Calculated properties

YCo2B2 (I4/mmm); DFT-r2SCAN; vibrational free energy at 50 K: 65 meV per atom; vibrational free energy at 100 K: 64 meV per atom; vibrational free energy at 200 K: 56 meV per atom; vibrational free energy at 298 K: 40 meV per atom; vibrational free energy at 600 K: -45 meV per atom; vibrational free energy at 1000 K: -213 meV per atom
Ni4ZnO5 (C2/m); r2SCAN+U; vibrational free energy at 50 K: 58 meV per atom; vibrational free energy at 100 K: 57 meV per atom; vibrational free energy at 200 K: 49 meV per atom; vibrational free energy at 298 K: 33 meV per atom; vibrational free energy at 600 K: -54 meV per atom; vibrational free energy at 1000 K: -227 meV per atom
CrMnCoO4 (P4122); r2SCAN+U; vibrational free energy at 50 K: 70 meV per atom; vibrational free energy at 100 K: 70 meV per atom; vibrational free energy at 200 K: 63 meV per atom; vibrational free energy at 298 K: 50 meV per atom; vibrational free energy at 600 K: -26 meV per atom; vibrational free energy at 1000 K: -183 meV per atom
AlGaCu2Te4 (I-42m); r2SCAN+rVV10; vibrational free energy at 50 K: 26 meV per atom; vibrational free energy at 100 K: 21 meV per atom; vibrational free energy at 200 K: -3 meV per atom; vibrational free energy at 298 K: -37 meV per atom; vibrational free energy at 600 K: -187 meV per atom; vibrational free energy at 1000 K: -444 meV per atom
KPb2C2O6F (P63/mmc); r2SCAN+rVV10; vibrational free energy at 50 K: 82 meV per atom; vibrational free energy at 100 K: 78 meV per atom; vibrational free energy at 200 K: 63 meV per atom; vibrational free energy at 298 K: 39 meV per atom; vibrational free energy at 600 K: -65 meV per atom; vibrational free energy at 1000 K: -255 meV per atom
MnAg2BaS4 (I222); DFT-r2SCAN; vibrational free energy at 50 K: 27 meV per atom; vibrational free energy at 100 K: 21 meV per atom; vibrational free energy at 200 K: -4 meV per atom; vibrational free energy at 298 K: -39 meV per atom; vibrational free energy at 600 K: -191 meV per atom; vibrational free energy at 1000 K: -452 meV per atom
V3Sr5O13 (P63/m); DFT-r2SCAN; vibrational free energy at 50 K: 63 meV per atom; vibrational free energy at 100 K: 60 meV per atom; vibrational free energy at 200 K: 48 meV per atom; vibrational free energy at 298 K: 27 meV per atom; vibrational free energy at 600 K: -73 meV per atom; vibrational free energy at 1000 K: -262 meV per atom
PdBaSi (P213); DFT-r2SCAN; vibrational free energy at 50 K: 28 meV per atom; vibrational free energy at 100 K: 23 meV per atom; vibrational free energy at 200 K: 0.0 meV per atom; vibrational free energy at 298 K: -34 meV per atom; vibrational free energy at 600 K: -180 meV per atom; vibrational free energy at 1000 K: -433 meV per atom
rhombohedral Sb (R-3m); r2SCAN+rVV10; vibrational free energy at 50 K: 18 meV per atom; vibrational free energy at 100 K: 10 meV per atom; vibrational free energy at 200 K: -19 meV per atom; vibrational free energy at 298 K: -61 meV per atom; vibrational free energy at 600 K: -232 meV per atom; vibrational free energy at 1000 K: -519 meV per atom
GaMnLa3Se7 (P63); r2SCAN+rVV10; vibrational free energy at 50 K: 24 meV per atom; vibrational free energy at 100 K: 18 meV per atom; vibrational free energy at 200 K: -6 meV per atom; vibrational free energy at 298 K: -41 meV per atom; vibrational free energy at 600 K: -194 meV per atom; vibrational free energy at 1000 K: -456 meV per atom
AlGaMgTe2Se2 (P1); r2SCAN+rVV10; vibrational free energy at 50 K: 31 meV per atom; vibrational free energy at 100 K: 26 meV per atom; vibrational free energy at 200 K: 4 meV per atom; vibrational free energy at 298 K: -28 meV per atom; vibrational free energy at 600 K: -170 meV per atom; vibrational free energy at 1000 K: -417 meV per atom
Ni4Fe3 (Immm); DFT-r2SCAN; vibrational free energy at 50 K: 38 meV per atom; vibrational free energy at 100 K: 36 meV per atom; vibrational free energy at 200 K: 22 meV per atom; vibrational free energy at 298 K: -2 meV per atom; vibrational free energy at 600 K: -117 meV per atom; vibrational free energy at 1000 K: -330 meV per atom